compound	system	theory	remark	minimum N(molecule)–H(surface) distance [angstrom]	Q_Bader(adsorbate) [e]
amorphous SiO₂ surface with an OH density of 4.1 nm⁻²	tetrakis(dimethylamido)molybdenum adsorbed, A = 1.45 nm² per cell	r2SCAN+rVV10	one patch of a glass that a learned potential made; the slab has a lower form	1.60	0.19